{"formula": "N on O's site near the interface of amorphous HfO2 on amorphous In3GaZn2O8", "case": "0.5 Å into the amorphous In3GaZn2O8 from interface 1", "xc": "HISS", "remark": "one site in one model; a metastable level in HSE06; the same calculation in HSE06 missed its lab check", "+1/0 trap level above the valence band edge of amorphous In3GaZn2O8 [eV]": 1.70}
{"formula": "oxygen interstitial near the heterointerface of an amorphous Al2O3 film on amorphous In3GaZn2O8", "case": "2.9 Å deep in amorphous Al2O3 measured from interface 2, +2 state with 2 Al and 1 In neighbours, -2 state with 2 Al and 1 Zn neighbours", "xc": "TASK", "remark": "one site in one model; a metastable level in HSE06; the glass itself may hold the carrier; includes a wider rearrangement of the stack; not converged with the cell's size; its depth differs with its charge; the same calculation in HSE06 missed its lab check", "-1/-2 trap level above the valence band edge of amorphous In3GaZn2O8 [eV]": 0.08}